Computed values

r2SCAN gives Sn-119 Mossbauer data on Sc$_{4}$AlSnN$_{2}$ [P$\bar{6}$m2] a δ(Sn) relative to CaSnO$_{3}$ or SnO$_{2}$ of 2.13 mm/s, a quadrupolar splitting for Sn of 2.73 mm/s, an electric field gradient V$_{zz}$ at Sn of -32.9 ×10²¹ V/m² and an asymmetry parameter η of the Sn EFG tensor of 0.00.

r2SCAN gives HfTa$_{2}$Nb [Immm] an ε′(633 nm) of -8.5 and a dielectric loss factor ε″ at 633 nm wavelength of 9.6.

r2SCAN gives SmFe4Al8 [I4/mmm] an average atomic basin volume of samarium from Bader analysis of 17.7 Å^3, an average atomic basin volume of iron from Bader analysis of 19.6 Å^3 and an average atomic basin volume of aluminum from Bader analysis of 12.0 Å^3.

r2SCAN predicts that Zr$_{2}$ON$_{2}$ [P1] has an effective mass of holes at an angle of 14° to [110] of 1.0 m0, an effective mass of holes at an angle of 8° to [011] of 2.0 m0 and an effective mass of holes at an angle of 16° to [101] of 3.9 m0.